Computed values

Compound & Space group & System & Method & Remark & Result \\
\hline
SrTaF7 & P21/m & (010) surface, 3.6 Å film & MS-PBEl & - & theoretical smallest direct gap 6.274 eV \\
NbPtGe & Pnma & (001) surface, 7.5 Å film & TM & - & work function 4.4 eV \\
GaFeRuHf & F-43m, No. 216 & - & SOGGA & - & magnetic moment 0.2 μB/atom \\
TeSe2 & R-3m, No. 166 & sheet, N = 3 layers & rVV10 & - & cleavage energy 0.4 J/m2 \\
ordered HfS1.5Se0.5 & P3m1, No. 156 & As substituting for S (site 1 of 3), 1 in every 12 substituted & rev-vdW-DF2 & - & substitution energy 2.8 eV \\
Pt6ScMg8 & R-3, No. 148 & (11-20) slab, d_slab = 7.7 Å & r²SCAN & - & density of states within about 0.2 eV of the Fermi level 0.405 states/eV per atom \\
Cr4TaSc & F-43m, No. 216 & Hf substituting for Sc, 1 in every 4 substituted & GGA-PBEsol & - & density of states within about 0.4 eV of the Fermi level 0.639 states/eV per atom \\
PtIrMg4Si2 & P-6m2, No. 187 & (11-20) slab, d_slab = 6.3 Å & rMS-RPBEl & - & density of states within about 0.2 eV of the Fermi level 0.440 states/eV per atom \\
In3Zr3Sc & P63/m, No. 176 & (0001) slab, d_slab = 9.8 Å & r²SCAN & - & surface energy 1.2 J/m2 \\
DyTi2Ga4 & I4/mmm & - & BEEF-vdW & - & density of states within about 0.4 eV of the Fermi level 1.277 states/eV per atom; spin polarisation near the Fermi level -34.06 %; largest spin moment on one atom 4.577 μB \\
ScZnVO4 & Imma & neutral Sc vacancy, 28-atom cell & HSE & doubtful: differences from other cells or methods may come from unequal k-meshes, smearings or other settings & largest spin moment on one atom 1.038 μB \\
stannite-type ZnCu2GeTe4 & - & Si substituting for Te, 1 in every 16 substituted & r2SCAN+rVV10 & - & substitution energy 1.8 eV \\